DFT results

Formula; Space group; System; Theory; Result
ordered In₀.₅Ga₀.₅As; P3m1; (101̄0) in-plane biaxial strain of +2.4%; GFN1-xTB (tight binding); "E(ε) − E(0) 9.108 meV per atom; mean in-plane normal stress in the tension-positive convention 2.381 GPa"
Sn₄GeS₄Se₆; P3m1; [0001] axis strained by +3.6%, remaining dimensions unchanged; r2SCAN+D3(BJ); "E(ε) − E(0) 2.130 meV per atom; σ_uniaxial (tensile > 0) 0.806 GPa"